First-principles data

[DFT-r2SCAN] AlGa17Zn11 [#8]: distance between nearest gallium atoms = 2.55 angstrom, nearest-neighbour Zn–Ga distance = 2.59 angstrom, distance between nearest zinc atoms = 2.63 angstrom, nearest-neighbour Ga–Al distance = 2.64 angstrom
[r2SCAN+rVV10] YSeCl [Pmmn]: EFG Vzz (Y) = -2.39 ×10²¹ V/m², asymmetry parameter η of the Y EFG tensor = 0.18, EFG Vzz (Se) = 2.35 ×10²¹ V/m², asymmetry parameter η of the Se EFG tensor = 0.52, EFG Vzz (Cl) = -3.85 ×10²¹ V/m², asymmetry parameter η of the Cl EFG tensor = 0.66
[r2SCAN+U] CoZn2PoO6 [#15]: O 2p orbital occupancy per atom = 5.1, VBM-referenced center of mass of the occupied O 2p partial DOS = -3.24 eV
[DFT-r2SCAN] GaZn3Ti2 [#25]: interband part of Im ε(ω) at a photon energy of 3 eV = 11, interband part of Im ε(ω) at a photon energy of 5 eV = 22
[DFT-r2SCAN] Pt2Pd9Mn [#123]: density of electronic states at εF = 1.12 per eV per atom
[DFT-r2SCAN] In2AuPtLa [#129]: ratio of absorption cross-section to particle volume for a small sphere suspended in water at wavelengths of 400 to 700 nm = 24 μm²/μm³, ratio of absorption cross-section to particle volume for a small sphere suspended in water at wavelengths of 700 to 1350 nm = 5.9 μm²/μm³
[DFT-r2SCAN] Zn2Pd8Si [#71]: atomic volume = 14.8 Å³ per atom
[r2SCAN shifted to the HSE06 gap] Cu2PbBa2Tl2O8 [#139]: no(589 nm) = 5.07, refractive index at 589 nm for light polarized along c = 2.60
[DFT-r2SCAN] SnNi2Ca [#194]: rigidity modulus = 34.2 GPa, Young's modulus E = 87.9 GPa, Poisson's ratio ν = 0.28, density = 5.82 g/cc, modulus of hydrostatic compression = 60.0 GPa, elastic anisotropy (universal index) = 2.1
[r2SCAN+rVV10] Cs2ReIBr5 [I4mm]: energy offset ΔE to the next same-spin valence band = 0.00 eV
[DFT-r2SCAN] AlPtHf [#189]: mean imaginary part of the interband dielectric function from 800 to 2500 nm = 31
[DFT-r2SCAN] HfTiCuAu [P4mm]: Au 5d orbital occupancy per atom = 9.6, DOS-weighted average of E − EF over occupied Au 5d states = -5.37 eV